{"formula": "calcite-type BO3Sc", "sg": "R-3c", "case": "temperature: 300, mass of: B, mass: 45.0", "xc": "Boltzmann equation in r2SCAN, with B's mass set to 45", "Tr(κph)/3 at T = 300 K from the phonon Boltzmann equation at the r2SCAN level, with one atomic species assigned a different mass [W/(m K)]": 17.40, "r2SCAN Boltzmann-transport lattice thermal conductivity κl along the best-conducting direction at 300 K after mass substitution on one element [W/(m K)]": 18.06, "κ_lat along the lowest-conductivity axis (T = 300 K, BTE, r²SCAN, mass of one atomic species changed) [W/(m K)]": 16.08, "ratio of κph along the most conductive direction to that along the least conductive at 300 K with one element assigned a different mass (Boltzmann transport, r²SCAN meta-GGA)": 1.12, "isotopically pure average lattice thermal conductivity at 300 K (r2SCAN, BTE, one element's mass changed) [W/(m K)]": 17.83, "average frequency-normalised phonon broadening at 300 K from Boltzmann transport in r2SCAN with a modified mass for one element [%]": 1.34}
{"formula": "Hf3N4Zr2", "sg": "C2/m", "xc": "DFT-r2SCAN", "bulk modulus B0 [GPa]": 228}
{"formula": "Cu2LaSb2", "sg": "Cmcm", "xc": "r2SCAN+rVV10", "net magnetization [Bohr magnetons per atom]": 0.0}
{"formula": "STa2", "sg": "C2/m", "xc": "DFT-r2SCAN", "crystal density [g/cm³]": 12.54, "energy above the convex hull of competing phases [meV per atom]": 85, "cohesive energy [eV/atom]": 6.94, "density of states at the Fermi level [per eV per atom]": 0.48}
{"formula": "Heusler CuRh2Sn", "xc": "DFT-r2SCAN", "electrical resistivity due to phonon scattering at 300 K in the direction of highest conductivity, calculated with r²SCAN [μΩ·cm]": 4.76, "resistivity anisotropy ρ_max/ρ_min (r2SCAN)": 1.00, "phonon contribution to the resistivity at 77 K (Ziman formula, r2SCAN meta-GGA) [μΩ·cm]": 0.81, "r2SCAN phonon-limited TCR at 300 K [% per K]": 0.356, "electron transport lifetime τtr at 300 K (Drude model, r2SCAN) [fs]": 39.7, "ħω_p (r²SCAN) [eV]": 5.09}
{"formula": "Hf4Zr3N8", "sg": "C2/m", "xc": "DFT-r2SCAN", "net magnetization [Bohr magnetons per atom]": 0.0}
{"formula": "ErNi2P2", "sg": "I4/mmm", "xc": "r2SCAN+rVV10", "shear elastic modulus [GPa]": 96, "elastic modulus [GPa]": 241}
{"formula": "Al10Ru2Th", "sg": "Cmcm", "xc": "DFT-r2SCAN", "crystal density [g/cm³]": 5.50, "energy above the convex hull of competing phases [meV per atom]": -47, "cohesive energy [eV/atom]": 4.74, "density of states at the Fermi level [per eV per atom]": 0.19}
{"formula": "OTeZr(001) slab", "sg": "P4/nmm", "xc": "r2SCAN+rVV10", "IP [eV]": 5.5}
{"formula": "K4Fe3F12", "sg": "R-3m", "xc": "r2SCAN+U", "crystal density [g/cm³]": 3.44, "energy above the convex hull of competing phases [meV per atom]": -5}
{"formula": "Li4O7P2", "sg": "P-1", "xc": "DFT-HSE06", "E_f [eV/atom]": -2.5}
{"formula": "CaO3Se", "sg": "P21/c", "xc": "DFT-r2SCAN", "bulk modulus B0 [GPa]": 62}
{"formula": "HfPd2", "sg": "I4/mmm", "xc": "DFT-r2SCAN", "shear elastic modulus [GPa]": 43, "elastic modulus [GPa]": 120}
{"formula": "CMgN2", "sg": "R-3m", "xc": "Slack's formula on r2SCAN's elastic constants", "κL (Slack, 300 K) [W/(m K)]": 2.5}
{"formula": "HgReTi2", "sg": "Fm-3m", "case": "spin-orbit: if heavy", "xc": "the bands' velocities (r2SCAN, with PBEsol's spin-orbit correction)", "ħω_p (r²SCAN) [eV]": 3.25}
{"formula": "MoO6Sc2", "sg": "P42/mnm", "xc": "r2SCAN's bands fitted to HSE06's (with spin-orbit coupling)", "electronic band gap used (HSE06 hybrid functional, spin-orbit effects included) [eV]": 3.14}
{"formula": "Hf3SnN", "sg": "Cmcm", "xc": "DFT-r2SCAN", "E_f [eV/atom]": -1.0}
{"formula": "AlGeTe3", "sg": "P-31m", "xc": "DFT-HSE06", "computed min. direct gap [eV]": 1.78}
{"formula": "chalcopyrite BCuS2", "xc": "r2SCAN with the gap of HSE06, with independent particles", "film extinction coefficient at 365 nm": 0.04, "index of refraction of the film at 365 nm": 3.24}
{"formula": "brizziite (NaO3Sb)", "xc": "HSE06+D3", "E_f [eV/atom]": -1.7}
{"formula": "NiO4Ta", "sg": "I41md", "xc": "Meep, on r2SCAN with the gap of HSE06", "wire-grid polarizer extinction ratio at 365 nm [dB]": 7.4, "365 nm transmittance as a wire-grid polarizer [%]": 76}
{"formula": "LiO3Sb", "sg": "Pnna", "xc": "HSE06, of the electrons alone, at long wavelengths", "Δn": 0.123, "optical refractive index": 1.845}
{"formula": "Ca3N4U", "sg": "I4/mmm", "xc": "DFT-HSE06", "atomic volume [Å^3/atom]": 15}
{"formula": "Tc2WZr", "sg": "Fm-3m", "xc": "DFT-r2SCAN", "crystal density [g/cm³]": 12.10, "energy above the convex hull of competing phases [meV per atom]": -39, "cohesive energy [eV/atom]": 6.85, "density of states at the Fermi level [per eV per atom]": 0.28}